Simulation summary

When Cu8Zn2Ga [C2/m, no. 12] is calculated with DFT (r2SCAN), the elastic tensor component C46 is 1.8 GPa.

When AgCu3Mn4O12 [Im-3, no. 204] is calculated with r2SCAN+U, the formation energy from the elements is -1.33 eV per atom.

When TbCoGa [Pnma, no. 62] is calculated with DFT (r2SCAN), the B0 is 82 GPa.

We ran hybrid DFT (HSE06) on AgAuHF6 [P1, no. 1] and found that its magnitude of the largest Ag magnetic moment within atomic spheres is 0.62 μ_B and its magnitude of the largest F magnetic moment within atomic spheres is 0.11 μ_B.

When La3Co2Ge4 [C2/m, no. 12] is calculated with DFT (r2SCAN) (remark: metallic, and in good metals electrons carry most of the heat), the B/G ratio is 1.64, the longitudinal wave velocity is 4.36 km/s, the transverse speed of sound is 2.53 km/s, the Debye sound velocity vD is 2.81 km/s, the Debye temperature (ΘD) is 300 K and the κ_min is 0.68 W/(m·K).

When queitite (Pb4Zn2Si3O11(SO4)) is calculated with DFT (r2SCAN), the mean atoms-in-molecules (AIM) charge on Pb is 1.50 e, the mean atoms-in-molecules (AIM) charge on Zn is 1.36 e, the mean atoms-in-molecules (AIM) charge on Si is 3.31 e, the mean atoms-in-molecules (AIM) charge on S is 4.04 e and the mean atoms-in-molecules (AIM) charge on O is -1.51 e.

We ran DFT (r2SCAN) on Gd3RuO7 [Cmcm, no. 63] and found that its elastic tensor component C11 is 302 GPa, its elastic tensor component C12 is 113 GPa, its elastic tensor component C13 is 126 GPa, its elastic tensor component C22 is 202 GPa, its elastic tensor component C23 is 59.4 GPa and its elastic tensor component C33 is 284 GPa.

When Hf3NbO [Pm-3m] is calculated with DFT (r2SCAN), the interband imaginary permittivity ε″ at 3 eV is 13 and the interband imaginary permittivity ε″ at 5 eV is 6.6.

When C12H16Br2CuN4O2 [P-1, no. 2] is calculated with r2SCAN+rVV10, the elastic tensor component C24 is 0.5 GPa, the elastic tensor component C25 is 2.4 GPa, the elastic tensor component C26 is 1.1 GPa, the elastic tensor component C34 is -3.0 GPa, the elastic tensor component C35 is 2.8 GPa and the elastic tensor component C36 is -1.9 GPa.

When LiMo2(PO4)3 [P-1, no. 2] is calculated with r2SCAN+U, the magnetization M is 0.00 μB/atom.

We ran DFT (r2SCAN) on Ta7W [R-3m] and found that its real part of the dielectric constant at a wavelength of 633 nm is -1.6 and its ε2 at 633 nm is 9.8.

We ran hybrid DFT (HSE06) on aurous sulfide (Au2S) [P4/nmm, no. 129] and found that its calculated bandgap is 0.31 eV.